r²SCAN run on Mn substituting for Si at the (211) twin boundary in C11b MoSi2, substituting for Si 1.2 Å from the boundary plane, one solute atom per 0.85 nm² (remark: not checked against measurements) finished: energy of the segregated solute minus that of the solute on a substitutional site in bulk MoSi₂ = -0.60 eV